{"formula": "bare TiC(100)", "case": "reaction MoF6 → MoF4* + F* + F* (in which further bonds part too), 1.21 nm² cell", "xc": "r2SCAN+rVV10", "remark": "other bonds change too; the saddle covers only part of the step; the saddle may be that of another motion", "dTS(Mo–F) of the bond cleaved in the reaction [Å]": 2.11, "lower bound on ν_imag of the transition state [cm⁻¹]": 103, "zero-point energy correction to the transition-state energy relative to the separated reactants [eV]": 0.03}
{"formula": "Cu(111) (clean surface)", "case": "reaction MoF6 → MoF5* + F*, 0.88 nm² cell", "xc": "r2SCAN+rVV10", "dTS(Mo–F) of the bond cleaved in the reaction [Å]": 2.70, "lower bound on ν_imag of the transition state [cm⁻¹]": 82, "zero-point energy correction to the transition-state energy relative to the separated reactants [eV]": -0.05}
{"formula": "Ru(0001) (clean surface)", "case": "reaction MoOF4 → MoOF3* + F*, 1.01 nm² cell", "xc": "r2SCAN+rVV10", "dTS(Mo–F) of the bond cleaved in the reaction [Å]": 2.62, "lower bound on ν_imag of the transition state [cm⁻¹]": 89, "zero-point energy correction to the transition-state energy relative to the separated reactants [eV]": -0.02}
{"formula": "pristine TiN(100) surface", "case": "reaction MoF6 → MoF5* + F* (dissociative adsorption), 1.16 nm² cell", "xc": "r2SCAN+rVV10", "remark": "a structure isn't fully relaxed; its electronic state is in doubt", "d(Mo–F) at the TS (bond cleaved) [Å]": 2.56, "lower bound on ν_imag at the transition state [cm⁻¹]": 209}
{"formula": "Co(0001) (clean surface)", "case": "reaction MoF6 → MoF5* + F*, 0.84 nm² cell", "xc": "r2SCAN+rVV10", "dTS(Mo–F) of the bond cleaved in the reaction [Å]": 2.58, "lower bound on ν_imag of the transition state [cm⁻¹]": 81, "zero-point energy correction to the transition-state energy relative to the separated reactants [eV]": -0.04}